Calculated properties

Compound & System & Theory & Remark & Isotropic hyperfine parameter a(⁶⁹Ga) [MHz] & Anisotropic part (A∥ − a_iso)/2 of the ⁶⁹Ga hyperfine interaction [MHz] \\
\hline
GaN & Mn–Ge defect pair (Mn_Ga–Ge_Ga), charge +1, spin 2, about C1 symmetry, nucleus: Ga with 4 N at 1.93 to 1.97 Å, 3.18 Å from the atom with the most spin & HSE06 & the isotropic part lacks core polarization & 17.8 & 1.19 \\